DFT results

r²SCAN on HSE06 geometries run on ferroelectric orthorhombic HfO₂, Zr-vacancy pair (Zr_Hf–V_O), charge -1, spin 1/2, on the O site with 4 Hf at a mean 2.18 Å, about C1 symmetry, nucleus: Zr with 6 O at 2.10 to 2.42 Å, part of the defect and with the most spin (remark: hardly checked against measurements for such a metal; much of the isotropic part may be the PAW potential's error; the isotropic part is numerically unsure by about 3 MHz; the electron may be partly the host's own; the orbital term is left out, and may be large; the isotropic part lacks core polarization; in a test radical the isotropic part was over 25% off the all-electron value) finished: a_iso(⁹¹Zr) = 33.4 MHz
HSE06 ΔSCF on r²SCAN geometries run on InGaZnO₄ in a low-density amorphous state at 5.24 g/cm³, Ga atom (neighbours O at 1.82, 1.90, 1.91 and 2.31 Å; H at 1.64 Å; nearest metal In at 3.02 Å; 1.64 Å from the defect) at an O vacancy holding two H (charge 0; as two H on metals; the missing O was bonded to 1 In, 1 Ga and 1 Zn; nearest metals Ga at 1.7 Å, Zn at 2.0 Å, In at 2.6 Å, Zn at 3.0 Å and In at 3.6 Å) (remark: not checked against measurements; a learned potential made the glass; includes a lasting rearrangement of the glass) finished: Ga 2p BE shift vs. mean Ga BE of the defect-free film = 0.26 eV
RPBE//r²SCAN+rVV10 run on diamond(111), with one H on each top C atom, after replacing 13.7 H per nm² by Cl, reaction H(surface) + HCl(g) → Cl(surface) + H2(g), 0.88 nm² cell (remark: r2SCAN+rVV10 missed its lab check on metals; this coverage is unstable against its neighbours, or a lower structure was missed) finished: coverage-averaged reaction energy, 0 → this coverage = 2.50 eV, ΔEr averaged over the coverage interval starting at 9.1 nm⁻² and ending at this coverage = 4.06 eV
optB86b-vdW on r²SCAN geometries run on IrO₂ [P4₂/mnm], Re diffusion by exchange with a vacancy, on Ir's site, paired with a vacancy of Ir (remark: not checked against measurements) finished: solute–vacancy binding enthalpy at 0 K (positive when the pair is bound) = 1.56 eV